the aqueous cleavage of the Si-H bond of Si(SiH3)3-H (a cluster model of silicon) by water (helped by NH3), 3 further explicit waters, etchant at 1 mol/L, associative path
functional: ωB97M-V/C-PCM//B3LYP-D4
remark: this method missed its lab check
effective activation Gibbs energy at 25 °C (maximum rise above the lowest preceding minimum, reactants included): 114.7 kJ mol⁻¹
log10 of the reaction rate per bond in 1/s from the Eyring equation at 25 °C with 1 M etchant: -7.3

reaction of Si(OH)3-F with aqueous H3O⁺ that breaks the Si-F bond by acid hydrolysis, 3 further explicit waters, etchant at 1 mol/L, associative path
functional: ωB97M-V/C-PCM//B3LYP-D4
remark: this method missed its lab check; probably too high, as the hydronium must stay beside the bond
effective activation Gibbs energy at 25 °C (maximum rise above the lowest preceding minimum, reactants included): 103.9 kJ mol⁻¹
log10 of the reaction rate per bond in 1/s from the Eyring equation at 25 °C with 1 M etchant: -5.4

aqueous cleavage of the Zn-O bond of Zn(OH)(H2O)2-OZn(OH)(H2O)2 (a cluster model of an oxide of In, Ga, Zn or Sn, such as IGZO or ITO) by two HF, 3 further explicit waters, etchant at 1 mol/L, its parts already together, a path on which the metal first binds the new group
functional: PBE0-D3(BJ)/SMD//B3LYP-D4
remark: this method missed its lab check; the metal has fewer neighbors than in many solids, so may react far more easily than its film; the metal may hold too few waters; ωB97M-V's barriers on metals are below measured ones; forms with a further bridge, which can be much lower, were left out
Gibbs energy of activation at 25 °C taken as the largest increase from the reactants or any preceding minimum on or off the reaction path: 38.1 kJ mol⁻¹
log10 k (Eyring, per bond, k in s⁻¹, 25 °C, 1 M preassociated etchant): 6.1

OH⁻-induced Si–Si cleavage of Si(SiH3)2F-SiH3 in water (cluster model for Si), 3 further explicit waters, etchant at 1 mol/L, an alternative to the lowest path found, associative path
functional: ωB97M-V/C-PCM//B3LYP-D4
remark: this method missed its lab check
effective activation Gibbs energy at 25 °C (maximum rise above the lowest preceding minimum, reactants included): 28.0 kJ mol⁻¹